Simulation summary

| crystal | space group | case | method | remark | ionization potential [eV] |
|---|---|---|---|---|---|
| orthorhombic PbSn$_{2}$S$_{2}$Se | Cmc2$_{1}$, orthorhombic | (110) facet, 17.0 Å thick film | LDA | doubtful: the cells may differ in a second way, such as a distortion that only some of them made, so their differences needn't come from the stated change | 4.93 |
| monoclinic RbLiZnO$_{2}$ | C2/m, monoclinic | (110) facet, 12.7 Å thick film | r2SCAN+D3(BJ) | - | 3.47 |
| rhombohedral Ge$_{6}$SiC | R3m, rhombohedral | (11-20) facet, 3.8 Å thick film | rev-vdW-DF2 | - | 4.56 |
| monoclinic Cu$_{2}$CdSiS$_{3}$Se | Cm, monoclinic | (010) facet, 7.7 Å thick film | HISS | - | 6.91 |
| monoclinic ZrPt$_{2}$S$_{6}$ | C2/m, monoclinic | 2D form, layer count 2 | r2SCAN+D3(BJ)+SOC | doubtful: the cells may differ in a second way, such as a distortion that only some of them made, so their differences needn't come from the stated change | 6.21 |
| monoclinic BaAgInP$_{2}$ | C2/m, monoclinic | (100) facet, 12.9 Å thick film | r2SCAN+D4 | - | 3.58 |
| monoclinic ScBi$_{2}$SbSe$_{6}$ | Cm, monoclinic | 2D form, layer count 2 | r2SCAN+D3(BJ) | doubtful | 5.89 |
| SnGe2 | I41/amd | (001) surface, 9.0 Å film, hydrogen-capped | LDA | - | 4.73 |